DFT results

formula & symmetry & case & theory & result \\
\hline
ZrCo2Si2 & I4/mmm & (001) surface, ending in Zr over Si & DFT (r2SCAN) & workfunction 2.87 eV \\
EuNi$_{2}$P$_{4}$ & Fddd, No. 70 & (001) facet, top layer Eu, then 2 P and, on the other side, top layer 2 P, then Ni & DFT (r2SCAN) & surface energy averaged over both terminations 0.97 J/m2; half the trace of the mean surface stress tensor (tensile positive) -1.0 N/m \\